First-principles data

(111) face of bare silver, ordered monolayer of the thiol C11H25NS (R-SH → RS* + ½ H2, R = 11-aminoundecyl); optB88-vdW on rev-vdW-DF2 geometries (remark: not checked against measurements; without the metal adatoms that real thiolates bind; a small difference, which magnifies errors); ΔE_rxn per additional molecule for a coverage change from 3.97 to 4.63 nm⁻² (exothermic if negative) -2.2 eV; ΔE_rxn per additional molecule for a coverage change from 4.63 to 5.56 nm⁻² (exothermic if negative) -1.8 eV
CdF2(111), reaction Cd* + 2 F* + 2 H2(g) → Cd vacancy + CdH2(g) + 2 HF(g) at a top Cd atom (originally bonded to 7 F), 1.50 nm² cell; RPBE//r2SCAN+rVV10 (remark: r2SCAN+rVV10 missed its lab check on which materials etch); overall reaction energy per removed atom 2.79 eV